DFT results

Calculations on the (010) surface of Mg2HgS3 (Fdd2) (18.2 Å film) with LAK yield a theoretical minimum direct energy gap of 2.640 eV.

With DFT (r2SCAN), we obtain for a (001)-oriented Ag2Au6Mn surface (C2/m) (film thickness 16.4 Å) an electron work function of 4.21 eV.

With HSEsol, we obtain for Zn_Pd× (site 2 of 2) in ZnPd6Zr (P4/mmm) (32-atom host supercell) an average DOS within approximately ±0.4 eV of the Fermi level of 0.269 states/eV per atom.

Calculations on CsAgSiAs2 (C2/m) with DFT (r2SCAN) yield a lattice parameter a of 6.192 Å, a cell length b of 13.92 Å and a cell length c of 6.886 Å.

With r²SCANh, we obtain for Mo2AgCu3Te8 (F222) a theoretical energy band gap of 0.65 eV.

With hybrid DFT (HSE06), we obtain for Au substituting for Fe in L12 Fe3Pt (Pm-3m) (1 in 24) (remark: doubtful: the cells may differ in a second way, such as a distortion that only some of them made, so their differences needn't come from the stated change) a substitutional energy of -1.10 eV.

Calculations on a (11-20)-oriented HgAsP surface (R3m) (film thickness 10.2 Å) with GW (G₀W₀@PBE) yield a theoretical minimum direct energy gap of 0.784 eV.

In experiments on As2O3 (phase not stated), the formation enthalpy is -157 kcal/mol (298 K). With r²SCAN+D3(BJ), we obtain for As2O3 (P21) an enthalpy of formation of -1.27 eV atom⁻¹.

With DFT (PBEsol), we obtain for the (110) surface of Nb3Cr (Fm-3m) (9.0 Å film) an electron work function of 4.53 eV.

When In2S3 (β, I41/amd) is measured, the band gap is 2.0 eV (direct). With HSE12s, we obtain for In2S3 (R-3c) a theoretical energy band gap of 1.56 eV.

Calculations on Al7Ga6Sr2Si (P1) (mid pair) with PET-MAD-S 1.6 (machine-learned potential) yield a defect–defect interaction energy (negative if attractive) of -0.127 eV.

With DFT (r2SCAN), we obtain for Hf_V in palmierite-type strontium orthovanadate (sublattice concentration 1/4) a total magnetic moment per cell of 1 μB and a maximum site-projected spin moment of 0.242 μB.

With MACE-MPA-0 (machine-learned potential), we obtain for V_As× (site 1 of 5) in ordered GaP0.375As0.625 (R3m) (48 atoms per supercell, pure elements as reference) a formation energy of 2.57 eV.

With HISS, we obtain for Ti3Zr3Ge2Si (P-62m) an average DOS within approximately ±0.2 eV of the Fermi level of 0.422 states/eV per atom.

With DFT (r2SCAN), we obtain for a (101)-oriented CuRh5Fe4 surface (P4/mmm) (film thickness 11.7 Å) a net magnetization of 1.88 μB/atom.

With MS-PBEl, we obtain for a neutral C interstitial in ZrOsAs (P31m) (27-atom cell, from the pure elements) (remark: doubtful: it includes the strain energy of another functional's geometry) a formation energy of 1.25 eV.